[DFT-r2SCAN] Mg3Ni2Ga in #227: density = 4.65 g cm⁻³, decomposition energy (negative if stable) = -38 meV/atom, crystal binding energy relative to isolated atoms = 3.18 eV/atom, Fermi-level density of states = 0.42 per eV per atom
[r2SCAN+rVV10] LiRhGe4 in #140, (103)-oriented surface: surface energy γ = 1.04 J/m²
[DFT-r2SCAN] Sc2WO6 in #136, neutral O monovacancy: vacancy-induced Δμ_tot = 2 μB
[DFT-r2SCAN] AcMgAgP2 in #156: net magnetic moment μ = 0.00 μB/atom